a-InGaZnO4 cooled at a rate of 3 × 10¹² K/s, H atom (neighbours Zn at 1.64 Å (which has 3 O), Zn at 1.76 Å (4 O); nearest O at 2.54 and 2.66 Å) at interstitial H (charge -1; as H on metal; nearest metals Zn at 1.6 Å, Zn at 1.8 Å, Ga at 2.8 Å, Ga at 3.0 Å and In at 3.1 Å)
functional: LAK on r2SCAN geometries
remark: such values missed their lab check, which had only other elements; a learned potential made the glass; usually not the lowest form at this charge
quadrupolar coupling C_Q(²H): -0.043 MHz
asymmetry ηQ of the quadrupole coupling tensor: 0.87